* tetragonal TaTiWMo₅ (I4mm): PET-OMat-S (machine-learned potential) isotropic shear modulus μ (Hill approximation) 80.33 GPa, Young's modulus (Voigt–Reuss–Hill average) 215.9 GPa, elastic stiffness coefficient c11 333.3 GPa, elastic stiffness coefficient c12 196.8 GPa, elastic stiffness coefficient c13 160.8 GPa, elastic stiffness coefficient c33 371.7 GPa
* trigonal Y₂STeH₂ (P3̄m1): SevenNet-l3i5 (machine-learned potential) isotropic shear modulus μ (Hill approximation) 45.79 GPa, Young's modulus (Voigt–Reuss–Hill average) 116.6 GPa, elastic stiffness coefficient c11 159.6 GPa, elastic stiffness coefficient c12 63.86 GPa, elastic stiffness coefficient c13 51.17 GPa, elastic stiffness coefficient c33 126.9 GPa
* orthorhombic Pd₄Cu₃Ag₂ (Immm): PET-MAD-S 1.6 (machine-learned potential) isotropic shear modulus μ (Hill approximation) 38.76 GPa, Young's modulus (Voigt–Reuss–Hill average) 106.1 GPa, Poisson's ratio ν_H in the Hill approximation 0.368, aggregate compressional wave velocity V_P 4.178 km/s, transverse acoustic velocity v_T in polycrystalline form 1.908 km/s, θ_D from the mean sound velocity 263.1 K
* SnHgS2 (P-3m1): GGA-PBEsol isotropic shear modulus μ (Hill approximation) 13.92 GPa, Young's modulus (Voigt–Reuss–Hill average) 34.96 GPa, elastic stiffness coefficient c11 84.57 GPa, elastic stiffness coefficient c12 23.69 GPa, elastic stiffness coefficient c13 7.75 GPa, elastic stiffness coefficient c33 20.66 GPa
* Mg3Cu2Zn2P4 (P-3m1): PET-MAD-S 1.6 (machine-learned potential) isotropic shear modulus μ (Hill approximation) 29.24 GPa, Young's modulus (Voigt–Reuss–Hill average) 78.72 GPa, elastic stiffness coefficient c11 174.0 GPa, elastic stiffness coefficient c12 86.88 GPa, elastic stiffness coefficient c13 37.58 GPa, elastic stiffness coefficient c33 123.8 GPa
* tetragonal ZnIn₂SnAs₄ (I4̄2m): PET-OMat-S (machine-learned potential) isotropic shear modulus μ (Hill approximation) 26.27 GPa, Young's modulus (Voigt–Reuss–Hill average) 67.09 GPa, elastic stiffness coefficient c11 72.31 GPa, elastic stiffness coefficient c12 39.12 GPa, elastic stiffness coefficient c13 38.78 GPa, elastic stiffness coefficient c33 73.38 GPa
* SnCdS2 (P-3m1): GGA-PBEsol isotropic shear modulus μ (Hill approximation) 26.59 GPa, Young's modulus (Voigt–Reuss–Hill average) 70.85 GPa, elastic stiffness coefficient c11 98.49 GPa, elastic stiffness coefficient c12 49.36 GPa, elastic stiffness coefficient c13 51.10 GPa, elastic stiffness coefficient c33 141.6 GPa
* orthorhombic V₆Al₂C (Immm): SevenNet-0 (machine-learned potential) (remark: doubtful) isotropic shear modulus μ (Hill approximation) 50.97 GPa, Young's modulus (Voigt–Reuss–Hill average) 141.1 GPa, Poisson's ratio ν_H in the Hill approximation 0.384, aggregate compressional wave velocity V_P 7.182 km/s, transverse acoustic velocity v_T in polycrystalline form 3.116 km/s, θ_D from the mean sound velocity 445.0 K